HSE06 predicts that an In dangling bond (backed by two P and one O) with Si in place of the In near the interface of HfO2 on In-terminated InP(001) (site in InP, distance to interface 2 = 1.0 Å, lower (001) face terminated by cations, next to HfO2) (remark: one site in one model; a hybrid's energy for a metal is a doubtful reference; not checked against measurements) has a passivation reaction energy (negative if exothermic) exchanging atoms with Si and tetragonal In (Fermi level at mid-gap of InP) of -1.10 eV.